Q: What does HSE06 ΔSCF on r2SCAN+rVV10 geometries give for a surface Si atom (bonded to 4 O, and to C of the adsorbate; 1.5 Å below the adsorbate-free surface's top heavy atom) beside intact adsorbed pyrrole on dried a-SiO2 slab with a free OH coverage of 1.4 nm⁻² and strained Si exposed at the surface (surface coverage 0.69 nm⁻²) (remark: its lab check passed, but had no case like this; one small patch, and a learned potential made the glass; the surface is metastable, as it has a lower form)?
A: The core-level Si 2p3/2 binding energy (from the vacuum level of the adsorbate-free surface, calibrated to one measured line) is 108.92 eV and the core-level Si 2p3/2 binding-energy shift (relative to the substrate's own line) is 0.07 eV.

Task: estimate the RPBE ΔSCF on r2SCAN+rVV10 geometries result for a Si atom (bonded to H and 3 N) of intact adsorbed SiH(NMe2)3 on bare CoSi2(111), ending in a Si-Co-Si trilayer (coverage 0.91 per nm²) (remark: its lab check passed, but had no case like this; at best metastable, as a reacted form is lower; the hole is probably overscreened in this small cell).
Answer: core-level Si 2p3/2 binding energy (from the Fermi level, calibrated to one measured line) 102.35 eV and core-level Si 2p3/2 binding-energy shift (relative to the substrate's own line) 2.85 eV

Task: estimate the r2SCAN ΔSCF on r2SCAN+rVV10 geometries result for a surface Si atom (bonded to 2 Si and 4 Ti, and to Pt of the adsorbate; level with the adsorbate-free surface's top heavy atom; one of 2 alike) beside reacted Pt(MeCp)Me3 (split into C3H9Pt (on Si and Ti) and C6H7 (on Ti)) on clean C54 TiSi2(001) surface (surface coverage 0.64 nm⁻²) (remark: its lab check passed, but had no case like this; the thin slab distorts; the surface is metastable, as it has a lower form; other products may be lower).
Answer: core-level Si 2p3/2 binding energy (from the Fermi level, calibrated to one measured line) 99.27 eV, core-level Si 2p3/2 binding-energy shift (relative to the substrate's own line) 0.30 eV, initial-state part of the Si 2p3/2 shift (relative to the substrate's own line) 0.39 eV and final-state (screening) part of the Si 2p3/2 shift (relative to the substrate's own line) -0.09 eV

Task: estimate the RPBE ΔSCF on r2SCAN+rVV10 geometries result for a Si atom (in C3H9Si; bonded to 3 C, and to Pt of the surface) of the adsorbed product of the step SiMe3(NMe2) → SiMe3* + NMe2* on adsorbate-free Pt(111) (surface coverage 0.94 nm⁻²) (remark: its lab check passed, but had no case like this; the program warned about the relaxation's electronic state; the product may have lower forms).
Answer: core-level Si 2p3/2 binding energy (from the Fermi level, calibrated to one measured line) 99.24 eV

Q: What does PBEsol ΔSCF on r2SCAN+rVV10 geometries give for a Si atom (in F2Si; bonded to 2 F, and to 2 Si of the surface) of reacted SiF2 (inserted into a surface Si-Si bond) on H/Si(100)-(2×1) (1 ML, one H per dimer atom) (surface coverage 0.85 nm⁻²) (remark: its lab check passed, but had no case like this; other products may be lower)?
A: The core-level Si 2p3/2 binding energy (from the vacuum level of the adsorbate-free surface, calibrated to one measured line) is 106.19 eV and the core-level Si 2p3/2 binding-energy shift (relative to the substrate's own line) is 2.20 eV.

Q: What does PBEsol ΔSCF on r2SCAN+rVV10 geometries give for a Si atom (bonded to 2 H, and to 2 Ni of the surface) of intact adsorbed SiH2I2 on NiAl(110) (clean surface) (surface coverage 1.08 nm⁻²) (remark: its lab check passed, but had no case like this; partly dissociated, with a bond stretched by over 18%)?
A: The core-level Si 2p3/2 binding energy (from the Fermi level, calibrated to one measured line) is 100.23 eV.

Task: estimate the RPBE ΔSCF on r2SCAN+rVV10 geometries result for a Si atom (bonded to H and 3 N, and to N of the surface) of intact adsorbed SiH(NMe2)3 on TiN(100) (clean surface) (surface coverage 0.86 nm⁻²) (remark: its lab check passed, but had no case like this; the hole is probably overscreened in this small cell).
Answer: core-level Si 2p3/2 binding energy (from the Fermi level, calibrated to one measured line) 102.17 eV

Task: estimate the RPBE ΔSCF on r2SCAN+rVV10 geometries result for a Si atom (bonded to 3 Ru of the surface) of the adsorbed product of the step SiH2* → SiH* + H* (earlier: SiH4 dissociates at its bond to H, then the fragment gives H to the face) on adsorbate-free Ru(0001) (surface coverage 0.99 nm⁻²) (remark: its lab check passed, but had no case like this; one H had left the Si atom beforehand, which the equation doesn't show; the product may have lower forms).
Answer: core-level Si 2p3/2 binding energy (from the Fermi level, calibrated to one measured line) 98.52 eV

Task: estimate the RPBE ΔSCF on r2SCAN+rVV10 geometries result for a surface Si atom (bonded to 4 Ni and Si, and to C of the adsorbate; 0.1 Å above the adsorbate-free surface's top heavy atom; one of 2 alike) beside intact adsorbed hexafluorobutadiene on bare NiSi (010) substrate (Pnma axes, b < a, c) (surface coverage 0.89 nm⁻²) (remark: its lab check passed, but had no case like this; the thin slab distorts; the surface is metastable, as it has a lower form; at best metastable, as a reacted form is lower).
Answer: core-level Si 2p3/2 binding energy (from the Fermi level, calibrated to one measured line) 99.37 eV and core-level Si 2p3/2 binding-energy shift (relative to the substrate's own line) -0.31 eV

Q: What does HSE06 ΔSCF on r2SCAN+rVV10 geometries give for a Si atom (in Cl3Si; bonded to 3 Cl, and to O of the surface) of reacted SiCl4 (split into Cl3Si (on Al and O) and Cl (on Al)) on clean (0001) face of Al2O3 in the alpha phase (surface coverage 0.73 nm⁻²) (remark: its lab check passed, but had no case like this; other products may be lower)?
A: The core-level Si 2p3/2 binding energy (from the vacuum level of the adsorbate-free surface, calibrated to one measured line) is 108.97 eV.

Task: estimate the r2SCAN ΔSCF on r2SCAN+rVV10 geometries result for amorphous Si3N4 with 4.3 F and 4.3 NH per nm² (remark: its lab check passed, but had no case like this; one small patch, and a learned potential made the glass; the surface is metastable, as it has a lower form).
Answer: core-level Si 2p3/2 binding energy (interior line, about 5 Å deep, from the vacuum level, calibrated to one measured line) 107.01 eV and core-level N 1s binding energy (interior line, about 5 Å deep, from the vacuum level, calibrated to one measured line) 402.81 eV

Q: What does r2SCAN ΔSCF on r2SCAN+rVV10 geometries give for a Si atom (in Cl3Si; bonded to 3 Cl, and to N of the surface) of reacted SiCl4 (split into Cl3Si (on Al and N) and Cl (on Al)) on AlN(10-10) (clean surface) (surface coverage 1.08 nm⁻²) (remark: its lab check passed, but had no case like this; other products may be lower)?
A: The core-level Si 2p3/2 binding energy (from the vacuum level of the adsorbate-free surface, calibrated to one measured line) is 108.29 eV.